Computed values

Q: What does SCAN give for CrOCl (Pmmn, #59)?
A: The modulus of elasticity in shear (isotropic) is 31.0 GPa, the isotropic Young's modulus is 73.5 GPa, the ν_iso is 0.185, the C11 is 189 GPa, the C12 is 33.9 GPa and the C13 is 7.9 GPa.

Task: estimate the BLYP result for jadarite (LiNaHSiB3O8).
Answer: modulus of elasticity in shear (isotropic) 34.8 GPa, isotropic Young's modulus 85.1 GPa, ν_iso 0.223, C11 118 GPa, C12 21.9 GPa and C13 10.5 GPa

Task: estimate the optB88-vdW result for hexagonal La2O2S (P-3m1).
Answer: calculated energy band gap 3.02 eV

Task: estimate the PBE0 result for CdSr2Ge2OS6 (P-421m, #113).
Answer: calculated energy band gap 4.31 eV
Experiment gives it a band gap of 3.62 eV (tetragonal).